Within OFR2, an As_Bi center in eulytine-type Bi4Ge3O12 (1 of 8 replaced) (remark: doubtful: it includes the strain energy of another functional's geometry) is found to have a ΔE_sub of 0.87 eV.

A Ta_Sc center (14-fold site) in Mg5Sc3 (Cmmm, no. 65) (1 of 12 replaced) was studied in r2SCAN+rVV10 (remark: doubtful: it includes the strain energy of another functional's geometry), where its ΔE_sub equals 1.78 eV.